Task: estimate the DFT (LDA) result for NiSi₃P₄ (space group No. 121) (uniaxial strain ε = +3% along [110]).
Answer: mean transverse strain -0.778 %